Calculated properties

## BaCdIn [C2/m]
PET-OMat-S (machine-learned potential) results
V/N: 33.4 Å3/atom

## CuCdF5 [C2/m]
SevenNet-0 (machine-learned potential) results
V/N: 13.9 Å3/atom